## (101) surface of α-cristobalite SiO2 with 4.9 F/nm², ligand transfer F* + SnCl4 → Cl* + SnFCl3, which hands Cl to a top Si atom (originally bonded to 3 O and 1 F), 1.63 nm² cell
r2SCAN+rVV10 results
zero-point correction to the activation barrier (from the adsorbed state): -0.01 eV
zero-point correction to the transition-state energy (relative to the separated reactants): 0.00 eV
zero-point correction to the adsorption energy before reaction: 0.01 eV
zero-point correction to the reaction energy (from the separated reactants to the separated products): -0.02 eV

## one Re atom on free-standing monolayer 1H-MoS2 with Re in place of one Mo
RPBE on r2SCAN+rVV10 geometries results
remark: the same calculation in r2SCAN+rVV10 missed its lab check
energy relative to the free atom (at the transition state for passing through): -0.11 eV
energy relative to an adatom on the pristine sheet (at the transition state for passing through): 0.86 eV

## amorphous In-Ga-Zn oxide (In:Ga:Zn = 1:1:4), H atom (of a hydroxyl; nearest O at 1.025 and 1.54 Å; its O has Zn at 2.01 Å (which has 4 O), Zn at 2.06 Å (3 O), Zn at 2.08 Å (5 O)) at interstitial H (charge -1; as a hydroxyl; nearest metals Zn at 2.3 Å, Zn at 2.5 Å, Zn at 2.5 Å, Zn at 2.6 Å and Zn at 2.9 Å)
LAK on r2SCAN geometries results
remark: such values missed their lab check, which had only other elements; a learned potential made the glass; metals trap two of the electrons, and in HSE06 such forms are almost never as stable as charge +1; includes a lasting rearrangement of the glass
quadrupole coupling C_Q of ²H: 0.138 MHz
field-gradient asymmetry η: 0.04

## CF adsorbed on Si(100)-(2×1), with one OH and one H on each dimer, and every OH on the same side of the row, coverage 0.85 per nm², reacted: its C on 2 Si, inserted into a surface bond, and in the surface 1 Si-Si bond opened
r2SCAN+rVV10 results
remark: not checked against measurements; the surface is metastable, as it has a lower form; other products may be lower
reactive adsorption energy from the gas (negative if exothermic): -3.62 eV